Simulation summary

| compound | symmetry | case | method | conduction band minimum below the vacuum level [eV] |
|---|---|---|---|---|
| Zr3S5Te | P31m | sheet, 1 layer | r2SCAN+D3(BJ) | 5.10 |
| KLaSSe | R3m, rhombohedral | (11-20) facet, t$_{film}$ = 4.3 Å | HSE | 1.76 |
| Sn2TeSe6 | - | neutral Te-on-Sn antisite in a sheet, 27-atom cell | HLE17 | 6.16 |
| CdZn$_{2}$Te$_{3}$ | Cmc2$_{1}$, orthorhombic | (100) facet, t$_{film}$ = 13.1 Å | DFT-LDA | 4.03 |
| InAl$_{2}$As$_{3}$ | Cc, monoclinic | (010) facet, t$_{film}$ = 6.2 Å | SOGGA | 4.69 |
| LaTlSSe | R3m, rhombohedral | (11-20) facet, t$_{film}$ = 10.7 Å | r²SCAN | 2.53 |
| InGaSe$_{2}$ | Imm2, orthorhombic | 2D form, thickness of 2 layers | DFT-LDA | 4.54 |
| ZnInNO | Pca2$_{1}$, orthorhombic | (100) facet, t$_{film}$ = 11.7 Å | HSE | 4.52 |
| Zn$_{5}$Se$_{2}$Te$_{3}$ | Imm2, orthorhombic | (100) facet, t$_{film}$ = 6.3 Å | DFT-LDA | 3.57 |
| Cs$_{4}$KH$_{5}$ | R-3m, rhombohedral | (11-20) facet, t$_{film}$ = 8.6 Å | GGA-PBEsol | 0.83 |
| Fr$_{2}$Na$_{3}$Br$_{5}$ | C2/m, monoclinic | (010) facet, t$_{film}$ = 7.0 Å | HSE12 | 1.71 |
| Ga2 S1 Se1 Te1 | #8 | (010) surface, t_film = 5.8 Å | HSE | 3.77 |
| BaCaCdSb2 | Cmc21 | (100) surface, 9.4 Å film | HSE | 2.80 |
| PbSn$_{4}$SeTe$_{4}$ | I4/mmm, tetragonal | (100) facet, t$_{film}$ = 8.8 Å | GGA-PBEsol | 4.14 |
| PtPd3Se8 | C2/m | sheet, 1 layer | r2SCAN+D3(BJ) | 4.88 |
| YScIn$_{2}$N$_{4}$ | I-4m2, tetragonal | (100) facet, t$_{film}$ = 11.8 Å | N12-SX | 2.34 |